RhAl-on-RhAl(110) thermal ALD (Al/Rh-terminated starting surface, RhF$_{6}$ pulse, then Al(CH$_{3}$)$_{3}$ pulse, then H$_{2}$ pulse), doses: 10 Pa for 2 s then 100 Pa for 10 s then 100 Pa for 10 s, with 5 s purges | a mean-field microkinetic model on r2SCAN+rVV10//rev-vdW-DF2 (worse than guessing on published processes) (remark: this model missed its lab check; saturation is unsure, as dense layers rebuild the surface; self-limited growth; the amount may depend on the film's assumed reach; the cycles swing, perhaps falsely, and their mean is taken) | net Al deposition per ALD cycle at 400 °C: 4.1 atoms/nm² | net Rh deposition per ALD cycle at 400 °C: 3.1 atoms/nm²